First-principles data

crystal	space group	theory	remark	formation energy referenced to the P4/mmm phases of NiPt and AlPt [meV/atom]
Pt4Ni3Al	I4/mmm	LAK	doubtful: it includes the strain energy of another functional's geometry	-59.24